DFT results

1. COS adsorbate on a hydroxylated monoclinic HfO2(-111) surface with terminal and bridging OH coverages of 2.3 and 2.3 per nm², respectively, adsorbed as the whole molecule, 0.76 per square nanometre: r2SCAN+rVV10 (remark: at best metastable, as a reacted form is lower in r2SCAN+rVV10) shortest S_ads–Hf_surf bond distance 2.78 Å, shortest O_ads–Hf_surf bond distance 2.27 Å, shortest C_ads–O_surf bond distance 1.37 Å, largest Δd(S-C) on adsorption 0.126 Å, largest Δd(C-O) on adsorption 0.091 Å